DFT results

* orthorhombic Sr3TeSe2 in #71: r2SCAN+rVV10 atomic volume 32.6 A^3/atom
* tetragonal Sn2ZnSr5N2 in #123: DFT-r2SCAN atomic volume 26.3 A^3/atom